Calculated properties

* Al(N(CH3)2)3 adsorbed on Al/Ni-terminated NiAl(110) precovered with 2.4 acac per nm², 1.64 nm² cell, acac: acetylacetonate: r2SCAN+rVV10//rev-vdW-DF2 (remark: a rough estimate, and no saddle) energy required to push the molecule through the adsorbed layer, relative to the gas 0.02 eV